Crystal, Case, Method, Remark, "Segregation energy from its most stable form, which pushes one Co off its site into an interstice, in bulk CoSi2 (negative if bound) (most stable site) [eV]"
interstitial F in the coincidence interface between Ta-terminated WC-type TaN(0001) and Si-terminated CoSi2(111), "Γ = 1/0.86 atoms/nm², 7:12 interface supercell, twisted by 10.9°, TaN lattice strained -2.2% and -2.2%", r²SCAN, "not checked against measurements; an idealized interface, with no sites tried inside the TaN", -0.98